## Na2FeInO4 (space group P2/m)
r2SCAN+U results
effective electron mass in the b direction: 0.83 mₑ

## C18H15Cl3PSb (space group P-1, #2)
r2SCAN+rVV10 results
effective mass of electrons (22° from the normal to the a–c plane): 3.1 mₑ
CB effective mass m_e* at 23° from the a* direction: 5.2 mₑ
electron effective mass along an axis tilted 19 degrees from [11−1]: 6.4 mₑ

## Li4CrPu3S8 (space group R-3m, #166)
r²SCAN results
in-plane (ab) electron effective mass: 1.5 mₑ
m_e* along c: 2.1 mₑ

## AlMoO3 (space group P21/m, #11)
r2SCAN+U results
effective electron mass in the b direction: 0.72 mₑ
conduction-band effective mass at 35° from the normal to the (001) plane: 0.85 mₑ
effective electron mass at 35° to the a direction: 1.1 mₑ

## Sn5W8O22 (space group P63/m, #176)
r2SCAN+U results
in-plane (ab) electron effective mass: 4.8 mₑ
m_e* along c: 1.6 mₑ

## CdCr2SnO6 (space group R3, #146)
r2SCAN+U results
in-plane (ab) electron effective mass: 0.46 mₑ
m_e* along c: 0.47 mₑ

## CoSc2TiO6 (space group R3, #146)
r2SCAN+U results
in-plane (ab) electron effective mass: 5.0 mₑ
m_e* along c: 25 mₑ

## RbTl2MnCl5 (space group I4/mcm, #140)
r2SCAN+U+rVV10 results
in-plane (ab) electron effective mass: 0.62 mₑ
m_e* along c: 3.4 mₑ

## CsClF4 (space group I4/mcm, #140)
r²SCAN results
in-plane (ab) electron effective mass: 2.4 mₑ
m_e* along c: 2.2 mₑ

## C13H16N6O (space group P-1, #2)
r2SCAN+rVV10 results
effective electron mass at 2° to the a direction: 2.5 mₑ
effective mass of electrons (2° from the normal to the a–c plane): 12 mₑ
electron effective mass along a direction 14° from [001]: 18 mₑ

## In2UBr4F2 (space group C2/m, #12)
r2SCAN+rVV10 results
electron effective mass along an axis tilted 16 degrees from [10−1]: 19 mₑ
effective electron mass in the b direction: 37 mₑ

## Cu2CoCrO4 (space group P-3m1, #164)
r2SCAN+U results
in-plane (ab) electron effective mass: 1.2 mₑ
m_e* along c: 2.8 mₑ

## Li2PbMnBr6 (space group R3)
r2SCAN+U+rVV10 results
in-plane (ab) electron effective mass: 1.6 mₑ
m_e* along c: 5.8 mₑ

## SeF (space group P1, #1)
r2SCAN+rVV10 results
effective electron mass at 23° to the a direction: 0.76 mₑ
electron effective mass along an axis tilted 25 degrees from [111]: 1.8 mₑ
electron effective mass along an axis tilted 6 degrees from [1−11]: 3.6 mₑ

## (NH4)2HPO3·H2O (space group P21/c, #14)
r2SCAN+rVV10 results
m_e* along a: 0.74 mₑ
conduction-band effective mass normal to the (001) plane: 1.0 mₑ
effective electron mass in the b direction: 1.9 mₑ

## Ba2(Se2O5)(SeO3) (space group P-1)
r²SCAN results
electron effective mass along an axis tilted 4 degrees from [101]: 1.5 mₑ
electron effective mass along an axis tilted 9 degrees from [110]: 12 mₑ
electron effective mass along an axis tilted 16 degrees from [1−1−1]: 18 mₑ

## Sr2Ti6O11N2 (space group Cm, #8)
r²SCAN results
effective electron mass in the b direction: 1.2 mₑ
m_e* along a: 2.4 mₑ
conduction-band effective mass normal to the (001) plane: 14 mₑ

## AuInCl4 (space group I-4, #82)
r2SCAN+rVV10 results
in-plane (ab) electron effective mass: 0.43 mₑ
m_e* along c: 0.46 mₑ

## Cs3V2Br9 (space group P63/mmc, #194)
r2SCAN+U+rVV10 results
in-plane (ab) electron effective mass: 2.3 mₑ
m_e* along c: 1.8 mₑ

## C12H36Cl2P4W (space group I-42m, #121)
r2SCAN+rVV10 results
in-plane (ab) electron effective mass: 5.7 mₑ
m_e* along c: 4.1 mₑ

## LaNb7O12 (space group P21/c, #14)
r²SCAN results
electron effective mass along an axis tilted 15 degrees from [10−1]: 1.7 mₑ
effective electron mass in the b direction: 4.0 mₑ
electron effective mass along an axis tilted 17 degrees from [101]: 5.7 mₑ

## CuSe3Br (space group Pmna, #53)
r²SCAN results
m_e* along c: 0.53 mₑ
m_e* along a: 0.88 mₑ
effective electron mass in the b direction: 1.7 mₑ

## HgGeAsBr (space group P3m1, #156)
r2SCAN+rVV10 results
in-plane (ab) electron effective mass: 0.32 mₑ
m_e* along c: 0.44 mₑ

## vanadium antimonate (space group I41md, #109)
r²SCAN results
in-plane (ab) electron effective mass: 0.42 mₑ
m_e* along c: 0.33 mₑ